DFT results

With r2SCAN, we obtain for interstitial C in β-Ga2O3 (C2/m) (in its lowest form at each charge) (remark: not checked against measurements) an algebraically smallest eigenvalue of Pij, the elastic dipole tensor, in the 0 charge state (positive if the crystal expands) of 9.2 eV, an intermediate eigenvalue of the elastic dipole tensor in charge state 0 (positive for lattice expansion) of 13.3 eV and an elastic dipole tensor, max. principal value (q = 0, > 0 for expansion) of 23.6 eV. Calculations on a substitutional fluorine impurity at the oxygen site (F_O) in θ-alumina (charge-state-specific ground-state geometry) with HSE06 (remark: not checked against measurements) yield a min eig(Pij), elastic dipole tensor, q = -1, EF − E_VBM = 0 (positive for expansion) of -0.8 eV, a P2 (principal elastic dipole components ordered P1 ≤ P2 ≤ P3, positive = expansive), q = -1, EF = E_VBM of 7.2 eV and a P_max(q = -1, EF = E_VBM), largest eigenvalue of the elastic dipole tensor (positive = expansion) of 18.2 eV. Calculations on interstitial fluorine (Fᵢ) in c-silicon (charge-state-specific ground-state geometry) with HSE06 yield a min eig(Pij), elastic dipole tensor, q = +1, EF − E_VBM = 0 (positive for expansion) of 4.2 eV, a P2 (principal elastic dipole components ordered P1 ≤ P2 ≤ P3, positive = expansive), q = +1, EF = E_VBM of 4.2 eV and a P_max(q = +1, EF = E_VBM), largest eigenvalue of the elastic dipole tensor (positive = expansion) of 16.8 eV. With DD-r2SCAN, we obtain for the lithium–oxygen complex (Li_Al–O_N) in wurtzite aluminum nitride (P6₃mc, no. 186) (charge-state-specific ground-state geometry) (remark: not checked against measurements) an algebraically smallest eigenvalue of Pij, the elastic dipole tensor, in the 0 charge state (positive if the crystal expands) of -1.0 eV, an intermediate eigenvalue of the elastic dipole tensor in charge state 0 (positive for lattice expansion) of 3.8 eV and an elastic dipole tensor, max. principal value (q = 0, > 0 for expansion) of 5.0 eV. With HSE06, we obtain for interstitial chlorine (Clᵢ) in anatase titanium dioxide (I4₁/amd, no. 141) (at the global minimum of its migration energy profile) (remark: a rival form or path lies close; not checked against measurements) a min eig(Pij), elastic dipole tensor, q = -1, EF − E_VBM = 0 (positive for expansion) of 11.2 eV, a P2 (principal elastic dipole components ordered P1 ≤ P2 ≤ P3, positive = expansive), q = -1, EF = E_VBM of 22.7 eV and a P_max(q = -1, EF = E_VBM), largest eigenvalue of the elastic dipole tensor (positive = expansion) of 25.5 eV. Calculations on the magnesium–fluorine complex (Mg_Ga–Fᵢ) in wurtzite gallium nitride (P6₃mc, no. 186) (charge-state-specific ground-state geometry) with DD-r2SCAN (remark: not checked against measurements) yield a min eig(Pij), elastic dipole tensor, q = -2, EF − E_VBM = 0 (positive for expansion) of 12.8 eV, a P2 (principal elastic dipole components ordered P1 ≤ P2 ≤ P3, positive = expansive), q = -2, EF = E_VBM of 13.6 eV and a P_max(q = -2, EF = E_VBM), largest eigenvalue of the elastic dipole tensor (positive = expansion) of 19.0 eV. Calculations on Pd on Al's site in L12 Al3Sc (Pm-3m) with PBEsol (remark: not checked against measurements) yield an algebraically smallest eigenvalue of Pij, the elastic dipole tensor (positive if the crystal expands) of -2.7 eV, a middle principal value of the elastic dipole tensor Pij (positive = expands the crystal) of 0.0 eV and an elastic dipole tensor, max. principal value (> 0 for expansion) of 0.0 eV. With HSE06, we obtain for a substitutional nickel impurity at the zinc site (Ni_Zn) in wurtzite zinc oxide (charge-state-specific ground-state geometry) (remark: not checked against measurements) an algebraically smallest eigenvalue of Pij, the elastic dipole tensor, in the 0 charge state (positive if the crystal expands) of -1.0 eV, an intermediate eigenvalue of the elastic dipole tensor in charge state 0 (positive for lattice expansion) of -0.5 eV and an elastic dipole tensor, max. principal value (q = 0, > 0 for expansion) of 1.1 eV. With RPBE, we obtain for interstitial hydrogen (Hᵢ) in body-centered cubic niobium (at the global minimum of its migration energy profile) (remark: the same calculation in PBEsol missed its lab check) an algebraically smallest eigenvalue of Pij, the elastic dipole tensor (positive if the crystal expands) of 3.2 eV, a middle principal value of the elastic dipole tensor Pij (positive = expands the crystal) of 3.2 eV and an elastic dipole tensor, max. principal value (> 0 for expansion) of 3.4 eV. With r2SCAN, we obtain for interstitial hafnium (Hfᵢ) in zincblende SiGe (ordered alloy, at the energy minimum of the migration path) (remark: not checked against measurements) an algebraically smallest eigenvalue of Pij, the elastic dipole tensor, in the 0 charge state (positive if the crystal expands) of 7.0 eV, an intermediate eigenvalue of the elastic dipole tensor in charge state 0 (positive for lattice expansion) of 8.2 eV and an elastic dipole tensor, max. principal value (q = 0, > 0 for expansion) of 8.2 eV. With HSE06, we obtain for a substitutional iron impurity at the hafnium site (Fe_Hf) in monoclinic hafnium oxide (P2₁/c, no. 14) (charge-state-specific ground-state geometry) (remark: the supercell may bias an open shell's anisotropy; not checked against measurements) a min eig(Pij), elastic dipole tensor, q = -2, EF − E_VBM = 0 (positive for expansion) of -0.1 eV, a P2 (principal elastic dipole components ordered P1 ≤ P2 ≤ P3, positive = expansive), q = -2, EF = E_VBM of 0.5 eV and a P_max(q = -2, EF = E_VBM), largest eigenvalue of the elastic dipole tensor (positive = expansion) of 9.1 eV. Calculations on the boron–vacancy complex (B_Mg–Vac_Mg) in rocksalt magnesium oxide (charge-state-specific ground-state geometry) with DD-r2SCAN (remark: not checked against measurements) yield a min eig(Pij), elastic dipole tensor, q = +1, EF − E_VBM = 0 (positive for expansion) of 0.2 eV, a P2 (principal elastic dipole components ordered P1 ≤ P2 ≤ P3, positive = expansive), q = +1, EF = E_VBM of 4.8 eV and a P_max(q = +1, EF = E_VBM), largest eigenvalue of the elastic dipole tensor (positive = expansion) of 10.8 eV. With HSE06, we obtain for the aluminum–carbon complex (Al_Zr–C_O) in HZO (HfZrO₄) (Pc, no. 7) (ordered alloy, ground-state structure in each charge state) (remark: the pair may not be bound; not checked against measurements) a min eig(Pij), elastic dipole tensor, q = -3, EF − E_VBM = 0 (positive for expansion) of 0.9 eV, a P2 (principal elastic dipole components ordered P1 ≤ P2 ≤ P3, positive = expansive), q = -3, EF = E_VBM of 10.3 eV and a P_max(q = -3, EF = E_VBM), largest eigenvalue of the elastic dipole tensor (positive = expansion) of 19.9 eV. Calculations on the magnesium–oxygen complex (Mg_Si–O_N) in β-silicon nitride (charge-state-specific ground-state geometry) with DD-r2SCAN (remark: the supercell may bias an open shell's anisotropy; not checked against measurements) yield an algebraically smallest eigenvalue of Pij, the elastic dipole tensor, in the 0 charge state (positive if the crystal expands) of 10.9 eV, an intermediate eigenvalue of the elastic dipole tensor in charge state 0 (positive for lattice expansion) of 12.6 eV and an elastic dipole tensor, max. principal value (q = 0, > 0 for expansion) of 15.2 eV. With DD-r2SCAN, we obtain for the chlorine–fluorine complex (Cl_C–Fᵢ) in 4H-silicon carbide (charge-state-specific ground-state geometry) (remark: not checked against measurements) a min eig(Pij), elastic dipole tensor, q = +1, EF − E_VBM = 0 (positive for expansion) of 23.2 eV, a P2 (principal elastic dipole components ordered P1 ≤ P2 ≤ P3, positive = expansive), q = +1, EF = E_VBM of 27.7 eV and a P_max(q = +1, EF = E_VBM), largest eigenvalue of the elastic dipole tensor (positive = expansion) of 32.9 eV. Calculations on interstitial iron (Feᵢ) in quartz (silica) (P3₂21, no. 154) (at the global minimum of its migration energy profile) with HSE06 (remark: the supercell may bias an open shell's anisotropy; not checked against measurements) yield a min eig(Pij), elastic dipole tensor, q = +1, EF − E_VBM = 0 (positive for expansion) of 0.7 eV, a P2 (principal elastic dipole components ordered P1 ≤ P2 ≤ P3, positive = expansive), q = +1, EF = E_VBM of 1.2 eV and a P_max(q = +1, EF = E_VBM), largest eigenvalue of the elastic dipole tensor (positive = expansion) of 5.3 eV. With PBEsol, we obtain for Ge on Al's site next to a vacancy of Al in Al (Fm-3m) (in the lowest form on its migration path) (remark: this method missed its lab check) an algebraically smallest eigenvalue of Pij, the elastic dipole tensor (positive if the crystal expands) of -2.3 eV, a middle principal value of the elastic dipole tensor Pij (positive = expands the crystal) of -2.2 eV and an elastic dipole tensor, max. principal value (> 0 for expansion) of -1.7 eV. With r2SCAN, we obtain for a substitutional fluorine atom (F_C) in cubic diamond (carbon) (charge-state-specific ground-state geometry) a min eig(Pij), elastic dipole tensor, q = -1, EF − E_VBM = 0 (positive for expansion) of 15.8 eV, a P2 (principal elastic dipole components ordered P1 ≤ P2 ≤ P3, positive = expansive), q = -1, EF = E_VBM of 15.8 eV and a P_max(q = -1, EF = E_VBM), largest eigenvalue of the elastic dipole tensor (positive = expansion) of 30.2 eV. With HSE06, we obtain for the gallium–hydrogen complex (Ga_Sn–Hᵢ) in cassiterite (tin dioxide) (charge-state-specific ground-state geometry) (remark: not checked against measurements) an algebraically smallest eigenvalue of Pij, the elastic dipole tensor, in the 0 charge state (positive if the crystal expands) of -8.9 eV, an intermediate eigenvalue of the elastic dipole tensor in charge state 0 (positive for lattice expansion) of -6.3 eV and an elastic dipole tensor, max. principal value (q = 0, > 0 for expansion) of 4.9 eV. With r2SCAN, we obtain for a substitutional sulfur impurity at the aluminum site (S_Al) in theta-copper dialuminide (I4/mcm, no. 140) (remark: not checked against measurements) an algebraically smallest eigenvalue of Pij, the elastic dipole tensor (positive if the crystal expands) of -2.0 eV, a middle principal value of the elastic dipole tensor Pij (positive = expands the crystal) of -0.2 eV and an elastic dipole tensor, max. principal value (> 0 for expansion) of 5.3 eV. Calculations on a substitutional phosphorus atom (P_Ir) in fcc iridium with r2SCAN (remark: the same calculation in PBEsol missed its lab check) yield an algebraically smallest eigenvalue of Pij, the elastic dipole tensor (positive if the crystal expands) of -1.2 eV, a middle principal value of the elastic dipole tensor Pij (positive = expands the crystal) of -1.2 eV and an elastic dipole tensor, max. principal value (> 0 for expansion) of 2.5 eV. Calculations on interstitial Ar in hexagonal La2O3 (P-3m1) (in the lowest form on its migration path) with PBEsol (remark: a rival form or path lies close; not checked against measurements) yield an algebraically smallest eigenvalue of Pij, the elastic dipole tensor, in the 0 charge state (positive if the crystal expands) of 5.6 eV, an intermediate eigenvalue of the elastic dipole tensor in charge state 0 (positive for lattice expansion) of 15.2 eV and an elastic dipole tensor, max. principal value (q = 0, > 0 for expansion) of 15.2 eV. Calculations on a substitutional fluorine impurity at the oxygen site (F_O) in disilicon dinitride oxide (Si₂N₂O) (Cmc2₁, no. 36) (charge-state-specific ground-state geometry) with DD-r2SCAN (remark: not checked against measurements) yield a min eig(Pij), elastic dipole tensor, q = +1, EF − E_VBM = 0 (positive for expansion) of -5.5 eV, a P2 (principal elastic dipole components ordered P1 ≤ P2 ≤ P3, positive = expansive), q = +1, EF = E_VBM of -0.5 eV and a P_max(q = +1, EF = E_VBM), largest eigenvalue of the elastic dipole tensor (positive = expansion) of 1.2 eV. With r2SCAN, we obtain for interstitial hafnium (Hfᵢ) in monoclinic zirconia (at the global minimum of its migration energy profile) (remark: a rival form or path lies close; not checked against measurements) a min eig(Pij), elastic dipole tensor, q = +4, EF − E_VBM = 0 (positive for expansion) of 13.0 eV, a P2 (principal elastic dipole components ordered P1 ≤ P2 ≤ P3, positive = expansive), q = +4, EF = E_VBM of 27.4 eV and a P_max(q = +4, EF = E_VBM), largest eigenvalue of the elastic dipole tensor (positive = expansion) of 31.5 eV. With DD-r2SCAN, we obtain for the tin–vacancy complex (Sn_Ga–Vac_Ga) in IGZO (InGaZnO₄) (P2/m, no. 10) (ordered cation arrangement, most stable geometry at each charge q) (remark: not checked against measurements) a min eig(Pij), elastic dipole tensor, q = -2, EF − E_VBM = 0 (positive for expansion) of 7.9 eV, a P2 (principal elastic dipole components ordered P1 ≤ P2 ≤ P3, positive = expansive), q = -2, EF = E_VBM of 14.9 eV and a P_max(q = -2, EF = E_VBM), largest eigenvalue of the elastic dipole tensor (positive = expansion) of 21.5 eV. Calculations on interstitial Fe in bixbyite In2O3 (Ia-3) (in the lowest form on its migration path) with r2SCAN (remark: the supercell may bias an open shell's anisotropy; not checked against measurements) yield a min eig(Pij), elastic dipole tensor, q = +3, EF − E_VBM = 0 (positive for expansion) of 10.0 eV, a P2 (principal elastic dipole components ordered P1 ≤ P2 ≤ P3, positive = expansive), q = +3, EF = E_VBM of 10.0 eV and a P_max(q = +3, EF = E_VBM), largest eigenvalue of the elastic dipole tensor (positive = expansion) of 17.2 eV. With PBEsol, we obtain for interstitial Zr in diamond-cubic Ge (Fd-3m) (in the lowest form on its migration path) (remark: the same calculation in r2SCAN missed its lab check) a min eig(Pij), elastic dipole tensor, q = +2, EF − E_VBM = 0 (positive for expansion) of 10.1 eV, a P2 (principal elastic dipole components ordered P1 ≤ P2 ≤ P3, positive = expansive), q = +2, EF = E_VBM of 10.1 eV and a P_max(q = +2, EF = E_VBM), largest eigenvalue of the elastic dipole tensor (positive = expansion) of 13.1 eV. Calculations on a substitutional palladium atom (Pd_Co) in hcp cobalt with PBEsol (remark: the same calculation in RPBE missed its lab check) yield an algebraically smallest eigenvalue of Pij, the elastic dipole tensor (positive if the crystal expands) of 7.3 eV, a middle principal value of the elastic dipole tensor Pij (positive = expands the crystal) of 7.8 eV and an elastic dipole tensor, max. principal value (> 0 for expansion) of 7.8 eV.